| formula | case | theory | remark | result |
|---|---|---|---|---|
| gaseous TeCl(SH) | name: chloro(sulfanyl)tellurium | G0W0@ωB97X-D3(BJ)//ωB97X-D3(BJ) | not checked against measurements | binding energy of occupied level 8 (counted from the highest, with levels of like energy grouped) 19.3 eV; binding energy of occupied level 9 (counted from the highest, with levels of like energy grouped) 23.5 eV; binding energy of occupied level 10 (counted from the highest, with levels of like energy grouped) 25.3 eV |
| gaseous SF2 | name: sulfur difluoride | G0W0@ωB97X-D3(BJ)//ωB97X-D3(BJ) | not checked against measurements | binding energy of occupied level 8 (counted from the highest, with levels of like energy grouped) 24.3 eV; binding energy of occupied level 9 (counted from the highest, with levels of like energy grouped) 38.2 eV; binding energy of occupied level 10 (counted from the highest, with levels of like energy grouped) 39.2 eV |
| gaseous SiH3(OMe) | name: methoxysilane | G0W0@ωB97X-D3(BJ)//ωB97X-D3(BJ) | not checked against measurements | binding energy of occupied level 8 (counted from the highest, with levels of like energy grouped) 22.9 eV; binding energy of occupied level 9 (counted from the highest, with levels of like energy grouped) 31.4 eV |
| gaseous ZnCl2(PH3) | name: dichloro(phosphine)zinc | G0W0@ωB97X-D3(BJ)//ωB97X-D3(BJ) | not checked against measurements | binding energy of occupied level 8 (counted from the highest, with levels of like energy grouped) 22.8 eV; binding energy of occupied level 9 (counted from the highest, with levels of like energy grouped) 23.8 eV; binding energy of occupied level 10 (counted from the highest, with levels of like energy grouped) 24.1 eV |
| gaseous Sn(OH)(dmap) | name: (1-dimethylamino-2-propoxo)(hydroxo)tin | G0W0@ωB97X-D3(BJ)//ωB97X-D3(BJ) | not checked against measurements | binding energy of occupied level 8 (counted from the highest, with levels of like energy grouped) 13.5 eV; binding energy of occupied level 9 (counted from the highest, with levels of like energy grouped) 13.5 eV; binding energy of occupied level 10 (counted from the highest, with levels of like energy grouped) 13.8 eV; binding energy of occupied level 11 (counted from the highest, with levels of like energy grouped) 14.3 eV; binding energy of occupied level 12 (counted from the highest, with levels of like energy grouped) 14.6 eV; binding energy of occupied level 13 (counted from the highest, with levels of like energy grouped) 15.4 eV |
| gaseous P(CF3)3 | name: tris(trifluoromethyl)phosphine | G0W0@ωB97X-D3(BJ)//ωB97X-D3(BJ) | not checked against measurements | binding energy of occupied level 8 (counted from the highest, with levels of like energy grouped) 20.2 eV; binding energy of occupied level 9 (counted from the highest, with levels of like energy grouped) 20.9 eV; binding energy of occupied level 10 (counted from the highest, with levels of like energy grouped) 21.1 eV; binding energy of occupied level 11 (counted from the highest, with levels of like energy grouped) 22.7 eV; binding energy of occupied level 12 (counted from the highest, with levels of like energy grouped) 24.2 eV; binding energy of occupied level 13 (counted from the highest, with levels of like energy grouped) 25.4 eV |
| gaseous InMe2(NHtBu) | name: (tert-butylamido)dimethylindium | G0W0@ωB97X-D3(BJ)//ωB97X-D3(BJ) | not checked against measurements | binding energy of occupied level 8 (counted from the highest, with levels of like energy grouped) 14.1 eV; binding energy of occupied level 9 (counted from the highest, with levels of like energy grouped) 15.1 eV; binding energy of occupied level 10 (counted from the highest, with levels of like energy grouped) 15.7 eV; binding energy of occupied level 11 (counted from the highest, with levels of like energy grouped) 17.9 eV; binding energy of occupied level 12 (counted from the highest, with levels of like energy grouped) 21.4 eV; binding energy of occupied level 13 (counted from the highest, with levels of like energy grouped) 22.1 eV |
| gaseous In(EtCp)Me2 | name: (ethylcyclopentadienyl)dimethylindium | G0W0@ωB97X-D3(BJ)//ωB97X-D3(BJ) | not checked against measurements | binding energy of occupied level 8 (counted from the highest, with levels of like energy grouped) 13.9 eV; binding energy of occupied level 9 (counted from the highest, with levels of like energy grouped) 14.5 eV; binding energy of occupied level 10 (counted from the highest, with levels of like energy grouped) 15.2 eV; binding energy of occupied level 11 (counted from the highest, with levels of like energy grouped) 16.3 eV; binding energy of occupied level 12 (counted from the highest, with levels of like energy grouped) 17.1 eV; binding energy of occupied level 13 (counted from the highest, with levels of like energy grouped) 17.6 eV |